| Formula | Space group | System | Theory | Remark | E_f [eV atom⁻¹] |
|---|---|---|---|---|---|
| CuHgSI | Pna21 | - | GAM | doubtful: it includes the strain energy of another functional's geometry | -0.1 |
| beta-Mn₂V₂O₇ | C2/m, monoclinic | - | r2SCAN | - | -2.4 |
| S3 Se1 Zr2 | Pmn2₁, orthorhombic | two-dimensional structure, 1-layer | r2SCAN+D3(BJ) | - | -1.7 |
| Cu1 Ga3 Ir4 | I4/mmm, tetragonal | - | HSE06 | doubtful: it includes the strain energy of another functional's geometry | -0.5 |
| Cu2 Hf3 Rh1 | P4/mmm, tetragonal | - | HSE06 | doubtful: it includes the strain energy of another functional's geometry | -0.4 |
| Ba1 Se4 Ti1 Zn1 | P4/nbm, tetragonal | - | r2SCAN | - | -1.5 |
| As2 Ca1 Cd3 N2 Zn2 | Pm, monoclinic | - | PBEsol | - | -0.1 |
| Ag2 Sn1 Te3 | Fdd2, orthorhombic | - | HSE06 | doubtful: it includes the strain energy of another functional's geometry | -0.2 |
| La1 P2 Pt2 Sr1 | P3̄m1, trigonal | - | PBEsol | - | -1.3 |
| Mo3Se2S2Te2 | Cm | - | r2SCAN+rVV10 | - | -0.7 |
| Al2 As1 Ga6 Sb7 | Cm, monoclinic | - | OFR2 | doubtful: it includes the strain energy of another functional's geometry | -0.2 |
| Au4 Ca1 In2 Mg1 | R3̄m, rhombohedral | - | SG4 | doubtful: it includes the strain energy of another functional's geometry | -0.5 |
| SrCaPb4Sn2Te8 | I4/mmm | - | PET-MAD-S 1.6 (machine-learned potential) | - | -0.8 |
| Au3 In2 Pd1 | C2/m, monoclinic | - | HSE06 | doubtful: it includes the strain energy of another functional's geometry | -0.3 |
| F2 O9 Pb2 Ti4 | C2/m, monoclinic | - | LDA | - | -3.2 |
| Ag2HgSI2 | Cmc21 | - | PBEsol | - | -0.3 |
| La2YNi | P4mm | - | vdW-DF | doubtful: it includes the strain energy of another functional's geometry | -0.1 |
| Cs1 I3 K1 Na1 | C2/m, monoclinic | - | PBEsol | - | -1.6 |
| KNa2YCl6 | R-3 | - | HSE06 | - | -2.2 |
| Ir2 Pd1 Y3 | Cmmm, orthorhombic | - | MS1 | doubtful: it includes the strain energy of another functional's geometry | -0.8 |
| Hf4TaN4 | I4/m | - | SCAN+rVV10 | doubtful: it includes the strain energy of another functional's geometry | -1.7 |
| ZrAlNb2C3 | Cm | - | RPA@r2SCAN | - | -0.4 |
| As1 Bi1 Na2 Rb4 | C2/m, monoclinic | - | MACE-MPA-0 (machine-learned potential) | - | -0.3 |
| Cu2 Ge3 O8 | C2/m, monoclinic | - | PBEsol | not the ground state | -1.3 |
| Ba1 Ir1 O6 Sr2 | C2/m, monoclinic | - | LDA | doubtful: it includes the strain energy of another functional's geometry | -2.4 |
| Pt5 Zn1 | P4/mmm, tetragonal | - | r2SCAN | - | -0.2 |
| Ca2 O10 Pb3 Ti1 | P1̄, triclinic | - | r2SCAN | - | -2.0 |
| Ag1 C1 N1 O1 | R3̄, rhombohedral | - | vdW-DF-cx | doubtful: it includes the strain energy of another functional's geometry | 0.4 |
| MoRu7 | P-6m2 | - | PET-MAD-S 1.6 (machine-learned potential) | - | 0.0 |
| Ga5 In1 S2 Te4 | Cm, monoclinic | - | HSE06+D3(BJ) | - | -0.5 |
| Mg4SnGeO8 | F-43m | - | MACE-MPA-0 (machine-learned potential) | - | -2.4 |
| Nb2Ir2GaSb | I-42d | - | HSE06 | - | -0.8 |